Calculated properties

Formula  Symmetry  Case  Theory  Result
Al5Ni3Co2  No. 65  neutral Al on the Ni site (Al_Ni) (site 1 of 2), cell size N_atoms = 40  PBEsol  density of states within about 0.4 eV of the Fermi energy 0.469 states/eV per atom
MgHgSe2  No. 186  Se-site Te (Te_Se) (next to 1 Hg and 3 Mg), 1 out of 16  HSE06@PBE  calculated maximum gap around the Fermi energy 1.025 eV; calculated energy of the lowest unoccupied state relative to the highest occupied state 1.025 eV